When Zn impurity in the Σ5 (001) twist GB of fcc Cu (solute on the roomiest Cu site, 0.64 nm² of boundary per solute atom) is calculated with r2SCAN meta-GGA (remark: this method missed its lab check), the segregation energy ΔE_seg from a bulk Cu substitutional site (negative if bound) is -0.12 eV.